the Hubbard-I limit (on PBEsol, with multiplets scaled as the lanthanides' are) predicts that UGeTe₄ (Cmc2₁) has a f-ion oxidation state (Hubbard-I) of 4 and a valence-band-to-f charge-transfer energy in the Hubbard-I approximation of 0.5 eV.